Computed values

* Y5Rh2Pt (space group Fmmm), neutral Pt vacancy, 32-atom cell: DFT-PBEsol density of states within about 0.4 eV of the Fermi level 0.900 states/eV per atom